Calculated properties

Compound, Symmetry, Method, Result
orthorhombic NbRu₃P₂, Pmc2₁, r2SCAN, "absorption cross section per particle volume (C_abs/V) for a small sphere immersed in water, 400 to 700 nm 9.1 μm²/μm³; absorption cross section per particle volume (C_abs/V) for a small sphere immersed in water, 700 to 1350 nm 2.8 μm²/μm³"
triclinic C₈H₇N₃O₃S, P1̄, r2SCAN+rVV10, number of 2p electrons per carbon atom in filled states 2.5; C 2p-band center vs. VBM (occupied states) -5.30 eV; number of 1s electrons per hydrogen atom in filled states 0.7; H 1s-band center vs. VBM (occupied states) -4.98 eV; number of 2p electrons per oxygen atom in filled states 4.4; O 2p-band center vs. VBM (occupied states) -3.70 eV
C14H36Cd2Cl8N6, P-1, r2SCAN+rVV10, number of 2p electrons per nitrogen atom in filled states 3.6; N 2p-band center vs. VBM (occupied states) -6.91 eV; number of 1s electrons per hydrogen atom in filled states 0.6; H 1s-band center vs. VBM (occupied states) -5.92 eV; number of 4d electrons per cadmium atom in filled states 10; Cd 4d-band center vs. VBM (occupied states) -7.36 eV
tetragonal La₂PdPt₃Ga₄, P4̄m2, r2SCAN, average Bader charge of La 1.67 e; average Bader charge of Pd -0.65 e; average Bader charge of Pt -1.41 e; average Bader charge of Ga 0.39 e
orthorhombic SrAl₄S₇, Pmn2₁, r2SCAN, mean Bader atomic volume of strontium 22.9 Å³; mean Bader atomic volume of aluminum 5.1 Å³; mean Bader atomic volume of sulfur 33.5 Å³
tetragonal BaCu₄SeS₂, P4/mmm, HSE06, calculated bandgap 0.76 eV
tetragonal MgInGaS₄, I4̄, r2SCAN shifted to the HSE06 gap, index of refraction at 589 nm for light polarized perpendicular to the c-axis 2.34; refractive index nc at 589 nm 2.35
monoclinic ThPo₂I₂, C2/m, r2SCAN+rVV10, electric field gradient Vzz at Th -2.43 ×10²¹ V/m²; Th-site field-gradient asymmetry parameter 1; absolute value of the nuclear quadrupole coupling constant of thorium 183 MHz; max. NQR freq. (Th) 48.5 MHz; electric field gradient Vzz at I -15.6 ×10²¹ V/m²; I-site field-gradient asymmetry parameter 0.93
tetragonal ScRh₂Ga, P4/mmm, r2SCAN, electric field gradient Vzz at Ga 2.76 ×10²¹ V/m²; Ga-site field-gradient asymmetry parameter 0.00; absolute value of the nuclear quadrupole coupling constant of gallium 11.4 MHz; max. NQR freq. (Ga) 5.71 MHz
Sr6Au2O, P21/c, r2SCAN, average Bader charge of Sr 1.15 e; average Bader charge of Au -2.64 e; average Bader charge of O -1.59 e
tetragonal AgBiCu₂F₈, I422, r2SCAN+U, average Bader charge of Ag 0.83 e; average Bader charge of Bi 2.31 e; average Bader charge of Cu 1.41 e; average Bader charge of F -0.75 e
rhombohedral Sc₂Zn₁₆Sn, R3m, r2SCAN, "number of 5p electrons per tin atom in filled states 4.0; tin 5p band centre (filled states only, Fermi level at zero) -3.84 eV"
rhombohedral Mg₃Ni₃MnO₈, R3̄m, HSE06, maximum magnitude of the atomic-sphere moment μ(Mn) 2.68 μ_B; maximum magnitude of the atomic-sphere moment μ(Ni) 1.71 μ_B; maximum magnitude of the atomic-sphere moment μ(O) 0.12 μ_B
monoclinic Sr₃ZnSn₃, C2/m, r2SCAN, elastic tensor component C46 0.3 GPa
monoclinic Rb₂PaUTe₄, P2/m, r2SCAN+rVV10, mean Bader atomic volume of rubidium 29.5 Å³; mean Bader atomic volume of protactinium 24.8 Å³; mean Bader atomic volume of uranium 24.8 Å³; mean Bader atomic volume of tellurium 48.2 Å³
monoclinic Bi₂MgPtO₆, P2₁/c, r2SCAN, number of 6s electrons per bismuth atom in filled states 1.8; Bi 6s-band center vs. VBM (occupied states) -8.95 eV; number of 6p electrons per bismuth atom in filled states 1.3; Bi 6p-band center vs. VBM (occupied states) -4.21 eV; number of 5d electrons per platinum atom in filled states 7.6; Pt 5d-band center vs. VBM (occupied states) -3.97 eV